First-principles data

With PBE, we obtain for a N atom occupying a C lattice site (site 1 of 5) in C5 Mo1 Si4 (R3m) (6.67% N substitution) (remark: doubtful: the average over energy may be far from the value at the Fermi level itself, and can even change the other way) a DOS within ~0.4 eV of E_F of 0.204 states/eV per atom.
Calculations on Nb3VC2N2 (P-6m2) with PET-MAD-S 1.6 (machine-learned potential) yield a Voigt–Reuss–Hill shear modulus of 85.66 GPa, a Young's modulus E in the Hill approximation of 227.5 GPa, an elastic stiffness coefficient c11 of 325.0 GPa, an elastic stiffness coefficient c12 of 227.7 GPa, an elastic stiffness coefficient c13 of 81.60 GPa and an elastic stiffness coefficient c33 of 560.5 GPa.
Calculations on Ga1 In1 P1 Sb1(11-20) surface (R3m) (4.2 Å slab) with PBE yield a conduction band minimum below the vacuum level of 3.6 eV.
Calculations on O6 Pb2 Sc1 Ta1 (Pmm2) with PBE yield a calculated widest gap in the density of states around E_F of 2.506 eV and a calculated ε(lowest unoccupied) − ε(highest occupied) of 2.506 eV.
Calculations on Al2 As1 P1 (Pmn21) with PBEsol (remark: doubtful) yield a one-third of the trace of the high-frequency dielectric tensor of 8.941.
Calculations on the (101) surface plane of cooperite (PtS) (18.1 Å slab) with PBEsol yield an IP of 5.4 eV.
With PBEsol, we obtain for a neutral He interstitial in Al2Se3 (Cc) (30-atom cell, Se-rich) an energy of formation of 0.6 eV.
With PBEsol, we obtain for a neutral vacant C site (next to 1 Ti and 5 Zr) in C5 Ti1 Zr4 (C2/m) (periodic cell with 30 atoms) (remark: doubtful) a DOS within ~0.4 eV of E_F of 0.208 states/eV per atom.